First-principles data

At the optB86b-vdW level, Sc4NO3 (Pm-3m) shows a heat of formation of -3.0 eV atom⁻¹.

At the vdW-DF-cx level, orthorhombic In2Al3As3Sb2 (Imm2, #44) (remark: doubtful: it includes the strain energy of another functional's geometry) shows a heat of formation of -0.2 eV atom⁻¹.

At the DFT (PBEsol) level, Mg2CoAl3 (P63/mmc) shows a heat of formation of -0.2 eV atom⁻¹.

According to DFT (PBEsol), tetragonal AgAlSe2 (P-4m2, #115) has a heat of formation of -0.5 eV atom⁻¹.

At the DFT (PBEsol) level, orthorhombic HfTaGa (Fmmm, #69) shows a heat of formation of -0.4 eV atom⁻¹.

According to DFT (r2SCAN), monoclinic Li2YLuSeS3 (Pm, #6) has a heat of formation of -2.1 eV atom⁻¹.

At the TM level, Mg3CdZn2O6 (P3m1) (remark: doubtful: it includes the strain energy of another functional's geometry) shows a heat of formation of -2.0 eV atom⁻¹.

At the DFT (r2SCAN) level, orthorhombic Ca2HfOS3 (Immm, #71) shows a heat of formation of -2.4 eV atom⁻¹.